Relaxed structures from a DFT study of an N vacancy near the interface of Al2O3 on Al0.25Ga0.75N(0001)

They can include metastable forms and reference structures, such as a clean host or a free molecule. Learned potentials proposed many of the starting structures, and made any amorphous part.

A periodic cell (Al142Ga112H8N149O158, charge +3), relaxed in HSE06:
569
Lattice="11.037 11.47 0 -11.92 11.47 0 -0.3357 -0.4538 23.5157" pbc="T T T"
N -8.434 12.355 0.01
N 3.047 12.356 0.015
N 5.13 14.649 0.045
N 2.526 3.997 0.115
N -0.534 4.791 0.113
N -3.639 5.489 0.068
N 0.798 10.087 0.065
N 2.081 15.468 0.114
N -0.984 16.261 0.105
N -4.084 16.975 0.08
N 0.351 21.564 0.061
N 0.358 1.684 0.208
N 4.702 6.3 0.209
N -4.557 8.583 0.19
N 6.913 8.592 0.192
N -0.083 13.146 0.201
N -3.192 13.861 0.165
N 8.279 13.867 0.154
N 4.264 17.76 0.202
N 1.731 7.079 0.286
N -1.44 7.841 0.326
N -7.536 9.331 0.253
N 3.943 9.333 0.251
N -2.368 10.92 0.331
N 9.11 10.924 0.33
N -5.382 11.607 0.332
N 6.09 11.634 0.319
N 1.286 18.551 0.276
N -1.89 19.318 0.324
N -6.322 14.63 0.633
Ga -1.012 3.005 0.747
Ga -8.927 10.61 0.749
Al 4.728 12.93 0.723
Ga -9.743 13.645 0.725
Ga 1.745 13.65 0.715
Ga -1.426 14.471 0.745
Ga -4.484 15.21 0.701
Ga 6.899 15.185 0.681
Ga 4.255 4.527 0.783
Ga 1.201 5.259 0.798
Ga -1.917 5.998 0.799
Ga -4.945 6.752 0.772
Al 3.474 7.593 0.845
Ga 2.56 10.63 0.751
Ga -0.523 11.334 0.803
Al -6.767 12.829 0.757
Ga 3.872 15.933 0.758
Ga 0.774 16.721 0.789
Ga -2.341 17.479 0.801
Ga -5.385 18.245 0.786
Al 3.039 19.038 0.838
Ga -0.093 19.82 0.838
Ga -0.973 22.81 0.804
Ga 0.347 8.354 0.85
Ga -2.813 9.086 0.894
Ga 8.66 9.1 0.895
Al -5.814 9.807 0.866
Al 5.658 9.843 0.857
Al -3.636 12.176 0.89
Al 7.835 12.191 0.878
N -0.97 2.967 2.706
N -4.963 6.788 2.732
N 3.391 7.568 2.74
N 5.654 9.892 2.748
N -8.944 10.656 2.722
N 2.543 10.672 2.718
N -6.773 12.773 2.74
N 4.725 12.863 2.671
N -9.768 13.635 2.714
N 1.712 13.639 2.696
N -1.397 14.433 2.71
Ga -6.289 14.643 2.675
N 6.95 15.192 2.686
N 3.867 15.959 2.723
N 2.949 19.027 2.731
N 4.271 4.525 2.805
N 1.226 5.3 2.76
N -1.877 6.012 2.759
N 6.515 6.797 2.753
N 0.388 8.305 2.796
N -2.757 9.086 2.816
N 8.716 9.091 2.816
N -5.82 9.871 2.76
N -0.534 11.367 2.751
N 10.939 11.371 2.751
N -3.685 12.149 2.779
N 7.793 12.152 2.759
N -4.466 15.205 2.778
N 0.79 16.77 2.751
N -2.31 17.486 2.768
N -0.057 19.773 2.785
Ga 2.515 3.971 3.344
Ga -3.656 5.493 3.349
Ga -7.621 9.354 3.337
Ga 3.861 9.383 3.336
Al -5.411 11.619 3.348
Al 6.055 11.658 3.334
Al -8.506 12.375 3.343
Al 3.001 12.404 3.329
Ga -0.062 13.159 3.345
Ga 8.281 13.943 3.349
Ga 5.19 14.663 3.313
Ga 2.105 15.445 3.335
Ga 4.305 17.746 3.343
Ga 0.347 1.694 3.351
Ga -0.55 4.745 3.368
Ga 4.745 6.31 3.351
Al 1.672 7.045 3.368
Ga -1.415 7.799 3.376
Ga -4.522 8.555 3.393
Ga 6.947 8.592 3.404
Ga 0.807 10.113 3.393
Ga -2.309 10.876 3.391
Ga 9.151 10.893 3.388
Ga -3.158 13.927 3.356
Ga -0.968 16.215 3.371
Ga -4.081 16.992 3.359
Al 1.233 18.51 3.363
Ga -1.855 19.284 3.366
Ga 0.347 21.576 3.383
N 6.078 11.65 5.238
N 0.308 1.72 5.315
N -2.702 2.472 5.311
N 2.507 3.962 5.308
N -0.575 4.7 5.334
N -3.673 5.536 5.307
N -6.688 6.313 5.305
N 4.794 6.349 5.322
N 1.665 7.028 5.278
N -1.444 7.831 5.332
N -7.644 9.388 5.301
N 3.84 9.409 5.293
N -10.68 10.119 5.334
N 0.828 10.121 5.342
N 9.164 10.841 5.343
N -5.379 11.635 5.258
N -8.551 12.349 5.273
N 2.967 12.37 5.25
N -0.107 13.174 5.308
N -3.099 13.919 5.33
N 5.2 14.683 5.275
N 2.1 15.446 5.292
N -0.998 16.172 5.345
N -4.106 17.039 5.326
N 1.216 18.504 5.268
N -1.887 19.324 5.325
N -4.479 8.543 5.351
N 6.984 8.563 5.359
N -2.305 10.834 5.35
Al -0.992 2.951 5.949
Ga -4.07 3.727 5.916
Ga -1.896 6.026 5.923
Al -4.951 6.785 5.909
Al 6.534 6.833 5.941
Ga -8.055 7.563 5.914
Ga 3.393 7.66 5.928
Ga 0.336 8.332 5.939
Al -2.736 9.075 5.935
Al 8.729 9.097 5.933
Ga -5.836 9.783 5.922
Ga 5.634 9.884 5.918
Al -8.98 10.57 5.933
Al 2.547 10.649 5.926
Ga 7.837 12.153 5.926
Ga 4.736 12.902 5.899
Ga 1.675 13.661 5.946
Ga 3.879 15.972 5.888
Ga -2.254 17.545 5.933
Ga -0.095 19.792 5.937
Ga -0.109 -0.084 5.965
Ga 2.059 2.18 5.983
Ga 4.014 4.8 6.001
Ga 1.142 5.276 5.965
Ga -0.52 11.38 5.967
Ga -3.608 12.124 5.964
Ga -6.846 12.492 6.029
Al -1.339 14.41 5.959
Ga -4.097 15.323 6.044
Ga 0.795 16.722 5.95
N 4.267 4.5 7.828
N -4.946 6.806 7.796
N 6.537 6.811 7.813
N -2.724 9.097 7.829
N 8.754 9.098 7.827
N -8.912 10.607 7.825
N 2.567 10.61 7.825
N 3.828 15.966 7.828
N -0.058 -0.052 7.92
N 2.053 2.225 7.939
N -0.981 2.904 7.859
N -4.042 3.7 7.868
N 1.251 5.226 7.927
N -1.861 6.01 7.863
N -8.046 7.621 7.863
N 3.431 7.626 7.871
N 0.349 8.315 7.886
N -5.892 9.878 7.86
N 5.585 9.878 7.863
N -0.496 11.418 7.923
N -3.629 12.17 7.903
N 7.842 12.175 7.884
N -6.759 12.912 7.85
N 4.719 12.917 7.85
N 1.62 13.699 7.922
N -1.414 14.373 7.862
N -4.467 15.17 7.874
N 0.811 16.696 7.923
N -2.299 17.482 7.866
N -0.092 19.783 7.882
Ga -6.72 6.294 8.418
Ga -6.288 14.708 8.428
Ga 5.185 14.706 8.442
Al -2.736 2.449 8.464
Al 2.543 3.961 8.513
Ga -0.586 4.715 8.519
Ga -3.64 5.519 8.473
Ga 4.771 6.342 8.451
Ga 1.672 7.06 8.523
Ga -1.419 7.788 8.514
Ga -4.509 8.604 8.45
Ga 6.966 8.642 8.454
Al -7.623 9.367 8.476
Al 3.857 9.393 8.48
Ga -10.682 10.089 8.546
Ga 0.815 10.094 8.545
Ga -2.265 10.868 8.519
Ga 9.19 10.889 8.507
Ga -5.389 11.636 8.54
Ga 6.058 11.67 8.508
Ga -8.561 12.38 8.547
Ga 2.959 12.395 8.517
Al -3.138 13.891 8.498
Al 2.136 15.439 8.484
Ga -0.998 16.191 8.519
Ga -4.067 17.037 8.511
Ga 1.241 18.522 8.513
Ga -1.857 19.275 8.518
Al 0.31 1.685 8.56
Al -0.095 13.153 8.556
N -2.701 2.47 10.343
N -6.707 6.278 10.335
N 4.769 6.281 10.344
N -6.312 14.741 10.344
N 2.656 3.98 10.398
N -3.666 5.537 10.418
N -4.538 8.7 10.376
N 6.938 8.699 10.381
N -7.622 9.412 10.363
N 3.855 9.415 10.37
N 9.215 10.882 10.449
N -3.137 13.939 10.358
N 5.163 14.741 10.375
N 2.214 15.45 10.391
N -4.107 17.009 10.431
N 0.301 1.68 10.5
N -0.601 4.698 10.481
N 1.696 7.03 10.483
N -1.414 7.759 10.456
N -10.63 10.043 10.5
N 0.852 10.043 10.505
N -2.26 10.883 10.458
N -5.458 11.677 10.473
N 6.02 11.678 10.465
N -8.553 12.362 10.487
N 2.928 12.363 10.482
N -0.133 13.151 10.499
N -1.04 16.171 10.479
N 1.255 18.5 10.48
N -1.856 19.232 10.455
Ga -4.074 3.716 10.922
Ga 1.23 5.206 10.904
Ga -4.509 15.187 10.924
Ga 0.803 16.671 10.899
Al 4.387 4.562 10.99
Ga -4.974 6.862 10.969
Ga 6.504 6.874 10.981
Ga -7.98 7.592 10.979
Ga 3.491 7.607 10.987
Ga -2.728 9.103 11.014
Ga 8.749 9.11 11.015
Al -5.886 9.898 10.999
Al 5.594 9.915 10.999
Ga -6.795 12.984 11.033
Ga 4.684 12.986 11.035
Al 3.946 16.03 10.993
Ga 2.075 2.229 11.085
Al -1.026 2.932 11.053
Al -8.927 10.589 11.113
Al 2.554 10.605 11.119
Ga -3.629 12.15 11.078
Ga 7.84 12.16 11.063
Ga 1.65 13.702 11.079
Al -1.448 14.405 11.054
Ga -1.943 6.012 11.183
Ga 0.339 8.258 11.157
Ga -11.984 11.281 11.194
Ga -0.493 11.286 11.199
Ga -2.367 17.487 11.186
Ga -0.097 19.724 11.155
H -3.615 12.177 12.613
H 7.885 12.177 12.601
O 1.166 4.996 12.724
O -4.87 7.357 12.725
O 6.604 7.351 12.736
O -6.152 9.908 12.731
O 5.329 9.912 12.734
O -4.58 14.829 12.74
O 6.894 14.835 12.75
O -7.155 16.241 12.736
O 0.726 16.463 12.723
O -7.595 7.479 12.777
O 3.886 7.478 12.776
O -2.399 8.957 12.829
O -7.182 13.505 12.827
O 4.297 13.493 12.848
O 4.3 16.232 12.755
O -2.847 20.422 12.829
O -1.077 2.982 12.873
O -8.893 10.77 12.896
O 2.59 10.787 12.909
O -1.506 14.45 12.87
O 1.872 2.434 12.989
O -2.472 6.112 13.011
O 0.243 7.874 13.05
O -0.237 10.73 12.997
O 1.438 13.901 12.996
O -2.904 17.587 13.001
O -0.196 19.34 13.046
O -0.684 22.187 12.99
Al -3.313 7.648 13.567
Al -6.222 14.857 13.619
Al 5.252 14.852 13.633
Al -3.759 19.115 13.573
Al 0.499 3.579 13.673
Al -6.149 8.296 13.702
Al 5.325 8.303 13.704
Al -3.153 14.317 13.745
Al 0.078 15.039 13.679
Al -2.729 2.852 13.76
Al 4.007 6.037 13.799
Al 0.844 6.376 13.794
Al -7.325 10.734 13.834
Al 4.161 10.744 13.842
Al 3.562 17.509 13.804
Al 0.412 17.844 13.79
Al -0.895 9.192 13.96
Al -8.596 13.631 13.973
Al 2.888 13.629 13.991
Al -1.344 20.649 13.96
Al -10.34 11.138 14.184
Al 1.143 11.152 14.2
O -0.359 5.347 14.592
O 2.422 6.17 14.648
O 8.255 12.745 14.621
O -3.214 12.75 14.617
O -0.79 16.821 14.595
O 1.98 17.639 14.657
Al -2.142 5.704 14.8
O -4.504 8.564 14.757
O 6.973 8.571 14.756
O -6.354 11.872 14.792
O 5.11 11.873 14.821
O -7.768 15.016 14.805
Al -2.563 17.183 14.782
O -6.364 6.785 14.915
O 5.112 6.78 14.917
O -7.232 9.31 14.87
O 4.244 9.309 14.868
O 3.719 14.993 14.851
O -1.874 7.6 14.991
O -8.796 12.131 14.956
O 2.669 12.147 14.991
O -2.88 15.431 15.035
O -2.294 19.076 14.983
O 0.448 0.791 15.064
O -2.443 3.955 15.059
O 0.747 9.641 15.126
O -1.993 10.194 15.121
O 9.481 10.191 15.121
O 0.006 12.264 15.086
O -5.214 14.383 15.067
O 6.268 14.382 15.081
O 0.308 21.109 15.125
Al -1.745 11.914 15.271
Al 9.728 11.911 15.257
O 0.848 3.35 15.399
Al -4.858 12.555 15.424
Al 6.611 12.556 15.439
O 0.405 14.82 15.412
O -3.947 5.854 15.536
O -4.367 17.348 15.481
Al -3.462 9.542 15.842
Al 8.009 9.549 15.848
Al -4.959 7.24 16.012
Al 6.522 7.242 16
Al -4.392 15.63 16.134
Al -3.972 4.14 16.187
Al -0.117 4.744 16.332
Al -7.379 12.205 16.318
Al -0.551 16.211 16.332
Al 2.364 6.354 16.415
O -4.197 11.015 16.401
O 7.278 11.017 16.416
Al 4.081 12.225 16.359
Al 1.921 17.816 16.427
Al 0.535 1.933 16.534
Al -7.565 15.338 16.542
Al -7.446 9.024 16.556
Al 4.032 9.036 16.556
Al 0.104 13.401 16.57
Al 3.914 15.324 16.595
O -8.96 8.098 16.74
O 2.52 8.102 16.738
O -1.165 1.287 16.777
O -1.722 5.691 16.822
Al 0.988 9.107 16.777
O -1.618 12.759 16.79
O -2.169 17.163 16.814
Al 0.552 20.574 16.775
O 0.75 6.142 16.862
Al -1.831 7.471 16.913
O 0.302 17.615 16.871
Al -2.262 18.945 16.899
O -3.487 8.174 16.982
O -5.767 12.805 17.02
O 5.715 12.813 17.037
O -8.114 13.728 17.037
O -3.922 19.637 16.974
O 3.371 13.73 17.138
O -5.983 15.955 17.121
O -6.165 7.948 17.225
O 5.319 7.958 17.218
O 5.492 15.885 17.233
O 3.268 5.1 17.279
O -0.674 8.777 17.309
O -7.528 10.664 17.291
O 3.955 10.664 17.303
O 2.829 16.579 17.298
O -1.108 20.247 17.309
O -0.193 3.41 17.556
O -0.659 14.889 17.56
O -2.98 3.706 17.672
O -3.448 15.188 17.655
Al -4.757 11.754 17.917
Al 6.723 11.766 17.935
Al -1.865 2.384 17.954
O -10.392 12.781 17.973
O 1.057 12.81 18.021
Al -2.324 13.867 17.953
O -9.907 9.809 18.367
O 1.557 9.807 18.365
Al -2.836 16.724 18.548
Al -2.402 5.248 18.562
Al -8.809 13.647 18.635
O -3.457 12.592 18.659
O 8.051 12.578 18.654
Al 2.813 13.705 18.815
O -1.756 7.106 18.867
Al -6.414 7.585 18.945
Al 5.064 7.612 18.938
Al -6.019 16.1 18.902
O -2.193 18.58 18.864
Al -1.204 9.22 18.979
Al -1.647 20.675 18.979
O -5.584 10.716 19.085
O 5.899 10.716 19.094
Al -10.409 11.368 19.114
Al 1.072 11.386 19.109
Al 5.442 16.017 19.052
O 2.103 3.572 19.205
Al 2.929 5.216 19.213
O -2.805 10.029 19.221
O 8.682 10.02 19.229
Al -7.402 10.575 19.199
Al 4.079 10.578 19.214
O -0.644 10.932 19.198
O 1.656 15.064 19.229
Al 2.481 16.689 19.247
O -1.078 22.392 19.188
Al 0.263 3.376 19.343
O 4.656 5.94 19.273
O -7.739 8.736 19.267
O 3.735 8.74 19.271
O -7.111 14.72 19.338
Al -0.171 14.823 19.338
O 4.203 17.394 19.311
O 1.683 6.558 19.352
O 1.235 18.033 19.363
O -0.909 2.056 19.479
O -0.84 4.84 19.512
Al 1.938 8.367 19.523
O -8.523 12.035 19.469
O 2.948 11.996 19.477
O -1.39 13.54 19.486
O 4.335 14.668 19.531
O -1.297 16.304 19.519
Al 1.501 19.833 19.527
O -3.955 5.118 19.578
Al -2.093 11.869 19.564
Al 9.4 11.861 19.57
O -4.42 16.603 19.556
Al -0.187 6.577 19.695
Al -4.382 9.611 19.728
Al 7.101 9.618 19.735
Al -0.628 18.042 19.699
O -4.992 8.019 19.812
O 6.483 8.028 19.817
O 0.111 8.429 19.958
O -0.327 19.903 19.961
O -10.324 11.144 21.02
O 1.137 11.119 21.025
Al -6.721 14.36 21.032
O 3.056 5.03 21.144
O 0.561 3.529 21.221
O -7.496 10.541 21.18
O 3.979 10.529 21.194
O 6.263 13.474 21.227
O 0.087 14.987 21.222
O 2.591 16.512 21.177
O -9.435 8.6 21.346
O 2.039 8.578 21.347
O -2.678 12.001 21.291
O 8.845 11.999 21.295
O -5.295 13.472 21.334
O 2.957 13.672 21.43
Al 4.772 14.326 21.41
O 5.342 16.148 21.425
O -2.547 3.763 21.477
Al -3.897 5.039 21.507
O -0.664 6.287 21.462
O -4.262 9.675 21.502
O 7.226 9.675 21.508
Al 2.736 11.845 21.543
Al -8.711 11.863 21.531
O -8.396 13.719 21.468
O -3.034 15.225 21.473
O -6.166 16.091 21.457
Al -4.364 16.507 21.497
O -1.124 17.755 21.46
O -3.468 6.838 21.609
O 4.814 7.545 21.605
O -6.664 7.56 21.604
O -1.467 9.197 21.627
Al 0.468 9.515 21.625
O -3.928 18.298 21.61
O -1.907 20.664 21.627
Al 0.027 20.993 21.621
Al 2.258 3.558 21.738
Al -0.891 4.464 21.703
Al 1.787 15.023 21.738
Al -1.354 15.927 21.686
Al -4.861 7.986 21.751
Al 6.611 7.995 21.754
Al -3.63 13.5 21.779
Al 7.879 13.508 21.771
Al 4.018 17.281 21.844
Al 4.459 5.805 21.85
Al -7.81 8.927 21.892
Al 3.661 8.921 21.894
Al -1.858 7.456 22.011
Al -2.746 10.391 22.021
Al 8.74 10.395 22.024
Al -2.311 18.926 22.009
H 0.015 1.209 22.704
H -0.422 12.672 22.697
H 1.359 6.657 22.783
H -5.688 11.131 22.824
H 5.781 11.162 22.81
H 0.923 18.118 22.772
